amorphous Al₂O₃ with 7.2 OH/nm², reaction AlMe3 → AlMe2* + Me* (AlMe3 = trimethylaluminium), 10 Pa gas pressure, 1.11 nm² cell by transition-state theory on optB88-vdW//r2SCAN+rVV10 (remark: r2SCAN+rVV10 missed its lab check on sticking probabilities; includes a surface proton's move; one patch of a glass that a learned potential made; other bonds change too; the slab has a lower form; with estimated vibrations) -> log10 of the surface reaction rate constant relative to the adsorbed state, k in s⁻¹, T = 250 °C 6.2
hydroxylated monoclinic ZrO₂(1̄11) facet bearing 4.5 bridging OH groups per square nanometer, reaction O-H* + butanal → O-(butanal·H)*, 10 Pa gas pressure, 1.33 nm² cell by transition-state theory on HSE06-D3(BJ)//r2SCAN+rVV10 (remark: r2SCAN+rVV10 missed its lab check on sticking probabilities; includes a rearrangement of the surface) -> log10 of the surface reaction rate constant relative to the adsorbed state, k in s⁻¹, T = 250 °C 7.1
Si(110):H with one Si–H bond per top-layer atom, reaction Si-H* + SiHCl3 → Si-SiHCl2* + HCl, 10 Pa gas pressure, 1.25 nm² cell by transition-state theory on rev-vdW-DF2//r2SCAN+rVV10 (remark: this method missed its lab check on sticking probabilities; with estimated vibrations) -> log10 of the surface reaction rate constant relative to the adsorbed state, k in s⁻¹, T = 250 °C -10.8
Co(0001) (clean surface), reaction CoCp2 → C10H9Co* + H* (by C-H scission; CoCp2 = bis(cyclopentadienyl)cobalt), 10 Pa gas pressure, 0.84 nm² cell by transition-state theory on rev-vdW-DF2//r2SCAN+rVV10 (remark: this method missed its lab check on sticking probabilities; crowded by its periodic images; the adsorbed molecule has a nearly broken bond; with estimated vibrations) -> log10 of the surface reaction rate constant relative to the adsorbed state, k in s⁻¹, T = 250 °C 9.1
β-Si₃N₄(0001) (surface groups per nm²: 6.0 Si-H, 6.0 NH), reaction Si-H* + HfCl4 → Si-HfCl3* + HCl, 10 Pa gas pressure, 1.50 nm² cell by transition-state theory on HSE06-D3(BJ)//r2SCAN+rVV10 (remark: r2SCAN+rVV10 missed its lab check on sticking probabilities; with estimated vibrations) -> log10 of the surface reaction rate constant relative to the adsorbed state, k in s⁻¹, T = 250 °C -9.9
amorphous TiO2 with 4.1 OH per nm², reaction O-H* + HfCp(OMe)3 → O-Hf(OMe)3* + CpH (HfCp(OMe)3 = (cyclopentadienyl)trimethoxohafnium), 1.46 nm² cell, gas at 10 Pa by transition-state theory on ωB97M-V//r2SCAN+rVV10 (remark: r2SCAN+rVV10 missed its lab check on sticking probabilities; a higher saddle may lie on the way; one patch of a glass that a learned potential made; with estimated vibrations) -> log10 of the surface reaction rate constant relative to the adsorbed state, k in s⁻¹, T = 250 °C 1.2
bare W(110), reaction [C2H3O2]* + MoO2Cl2 → Cl* + [C2H3O2]MoO2Cl* at a full inhibitor layer of acetic acid (bound by AcOH → C2H3O2* + ½ H2; 7.4 per nm²), 1.48 nm² cell, gas at 10 Pa by transition-state theory on optB88-vdW//r2SCAN+rVV10 (remark: not checked against measurements; an unconfirmed saddle; the adsorbed precursor is ionized, so this holds only at about one per cell; with estimated vibrations) -> log10 of the surface reaction rate constant relative to the adsorbed state, k in s⁻¹, T = 400 °C -4.7
amorphous SiO2 with 4.1 OH per nm², reaction O-[C3H9Si]* + AlCl3 → O-AlCl2* + [C3H9Si]Cl at a full inhibitor layer of (dimethylamino)trimethylsilane (bound by SiMe3(NMe2) + H* → SiC3H9* + C2H7N; 2.8 per nm²), less one molecule per cell,, 1.45 nm² cell, gas at 10 Pa by transition-state theory on HSE06-D3(BJ)//r2SCAN+rVV10 (remark: not checked against measurements; one patch of a glass that a learned potential made; the slab has a lower form; with estimated vibrations) -> log10 of the surface reaction rate constant relative to the adsorbed state, k in s⁻¹, T = 250 °C -3.1
clean TiN(100), reaction iPrOH → C3H7O* + H* (by C-H scission, with the H going to the surface's N; iPrOH = isopropanol), 10 Pa gas pressure, 1.16 nm² cell by transition-state theory on rev-vdW-DF2//r2SCAN+rVV10 (remark: this method missed its lab check on sticking probabilities; its electronic state is in doubt; with estimated vibrations) -> log10 of the surface reaction rate constant relative to the adsorbed state, k in s⁻¹, T = 250 °C 1.9
bare Mo(110), reaction [C6H5N]H* + Ru(EtCp)2 → [C6H5N]Ru(EtCp)* + EtCpH (Ru(EtCp)2 = bis(ethylcyclopentadienyl)ruthenium) at a full inhibitor layer of aniline (bound by aniline → C6H6N* + ½ H2; 2.6 per nm²), 1.54 nm² cell, gas at 10 Pa by transition-state theory on rev-vdW-DF2//r2SCAN+rVV10 (remark: not checked against measurements; with estimated vibrations) -> log10 of the surface reaction rate constant relative to the adsorbed state, k in s⁻¹, T = 250 °C -17.9
amorphous HfO₂ with 6.7 OH/nm², reaction O-H* + Hf(MeCp)2Me(OMe) → O-Hf(MeCp)2(OMe)* + CH4 (Hf(MeCp)2Me(OMe) = methoxo(methyl)bis(methylcyclopentadienyl)hafnium) at a full inhibitor layer of (dimethylamino)trimethylsilane (bound by SiMe3(NMe2) + H* → SiC3H9* + C2H7N; 2.5 per nm²), 10 Pa gas pressure, 1.19 nm² cell by transition-state theory on rev-vdW-DF2//r2SCAN+rVV10 (remark: not checked against measurements; a spectator ligand has slipped on or left its metal; one patch of a glass that a learned potential made; with estimated vibrations) -> log10 of the surface reaction rate constant relative to the adsorbed state, k in s⁻¹, T = 250 °C -14.1
amorphous Ta₂O₅ with 4.7 OH/nm², reaction Hf(NMe2)4 → HfC8H24N4(H2)* (in which the surface's O-H bond parts, with what it took from the surface in brackets; Hf(NMe2)4 = tetrakis(dimethylamido)hafnium) at a full inhibitor layer of bis(dimethylamino)dimethylsilane (bound by SiMe2(NMe2)2 + H* → SiC4H12N* + C2H7N; 3.1 per nm²), less one molecule per cell,, 10 Pa gas pressure, 1.27 nm² cell by transition-state theory on optB88-vdW//r2SCAN+rVV10 (remark: not checked against measurements; a lower path may exist; from a constrained structure, not a true saddle; one patch of a glass that a learned potential made; the slab has a lower form; with estimated vibrations) -> log10 of the surface reaction rate constant relative to the adsorbed state, k in s⁻¹, T = 250 °C -0.6
bare Ru(0001), reaction Hf(NEtMe)4 → Hf(NEtMe)3* + NEtMe* (Hf(NEtMe)4 = tetrakis(ethylmethylamido)hafnium) at a full inhibitor layer of butylphosphonic acid (bound by BuPO3H2 → PC4H10O3* + ½ H2; 5.7 per nm²), less one molecule per cell,, 1.57 nm² cell, gas at 10 Pa by transition-state theory on rev-vdW-DF2//r2SCAN+rVV10 (remark: not checked against measurements; a surface atom is drawn up, over an unknown barrier; from a constrained structure, not a true saddle; the reference layer relaxed to a lower form; with estimated vibrations) -> log10 of the surface reaction rate constant relative to the adsorbed state, k in s⁻¹, T = 250 °C -55.3
Cu(111) (clean surface), reaction Ru(tmm)(CO)3 → Ru(CO)3* + tmm* (Ru(tmm)(CO)3 = tricarbonyl(trimethylenemethane)ruthenium) at a full inhibitor layer of 1-hexyne (bound by BuCCH → C6H9* + ½ H2; 6.1 per nm²), 10 Pa gas pressure, 1.48 nm² cell by transition-state theory on optB88-vdW//r2SCAN+rVV10 (remark: not checked against measurements; from a constrained structure, not a true saddle; the inhibitors move aside, over an unknown barrier; with estimated vibrations) -> log10 of the surface reaction rate constant relative to the adsorbed state, k in s⁻¹, T = 250 °C -30.1
amorphous MoO₃ slab with a surface OH density of 4.1 per nm², modeling the native oxide on molybdenum, reaction O-H* + HfCpCl3 → O-HfCl3* + CpH (HfCpCl3 = trichloro(cyclopentadienyl)hafnium), 10 Pa gas pressure, 1.46 nm² cell by transition-state theory on rev-vdW-DF2//r2SCAN+rVV10 (remark: this method missed its lab check on sticking probabilities; one patch of a glass that a learned potential made; with estimated vibrations) -> log10 of the surface reaction rate constant relative to the adsorbed state, k in s⁻¹, T = 250 °C -0.4